InAlPSb (Cc), (010) surface, 12.7 Å film / TASK / electron affinity: 3.50 eV
TaMo3ReS10, tungsten substituting for molybdenum (site 3 of 3) in a sheet, substitution level 1/6 / DFT (PBEsol) / electron affinity: 4.58 eV
Ge3O4 (Pbam), (010) surface, slab thickness = 12.5 Å / HSE06 hybrid DFT / electron affinity: 3.58 eV
NaAg2AsO4 (I-42m), (100) surface, 12.3 Å film / DFT (PBEsol) / electron affinity: 5.31 eV